Al1 Sc1 Si1 in P-62m was studied in SG4, where its formation energy equals -0.63 eV/atom.
Within r2SCAN meta-GGA, Cd1 Mg3 S2 Te3 Zn1 in Cm is found to have a hole mass (harmonic mean over directions) of 0.644 m_e, a highest zone-centre vibration of the computed cell of 345.9 cm⁻¹ and an energy of mixing from CdZn4S2Te3 and CdMg4S2Te3 in the Cm structure of 36.79 meV/atom.
Within SevenNet-l3i5 (machine-learned potential), As2 S1 Sc3 in P-3m1 is found to have a formation energy of -1.55 eV/atom.
Within r2SCAN meta-GGA, Co1 Ge1 Mg1 in P4/nmm ((001) in-plane biaxial strain of +0.75%) is found to have a lowest optical phonon at the zone centre (negative if imaginary) of 146.4 cm⁻¹.
In the lab, unstrained CuAlS2 (chalcopyrite, I-42d) shows a band gap of 3.5 eV. chalcopyrite CuAlS2 ((110) biaxial strain, ε_∥ = +3%, ε_⊥ = 0) was studied in LMBJ, where its computed band gap equals 2.13 eV.
Within DFT (PBEsol), Al1 Cd1 Ir4 Si2 Sr4 in I4mm is found to have a density of states within about 0.4 eV of the Fermi level of 0.423 states/eV per atom, a shear modulus (Hill average) of 35.76 GPa, a Young's modulus (Hill average) of 86.36 GPa, an elastic constant C11 of 155.3 GPa, an elastic constant C12 of 36.14 GPa and an elastic constant C13 of 22.74 GPa.
Na3AsS4 in Pmn21 was studied in r2SCAN meta-GGA, where its mean electronic relative permittivity equals 3.259 and its long-wavelength refractive index (mean over directions) equals 1.805.
Hg1 S4 Se1 Zn4 in Imm2 was studied in HISS+SOC, where its computed band gap equals 2.53 eV.